Calculated properties

* β-Ga2O3(010) hydroxylated to 5.8 terminal OH and 5.8 bridging OH per nm², etch step *Ga + *OH + HF(g) + HF(g) → *Ga-F + HF(g) + H2O(g) (HF turning OH into H2O, with a second HF as the proton's relay), 1.37 nm² cell: r²SCAN+rVV10 zero-point energy correction to the co-adsorption energy of the two reactant molecules 0.15 eV, ΔZPE of reaction (isolated reactants to isolated products) -0.01 eV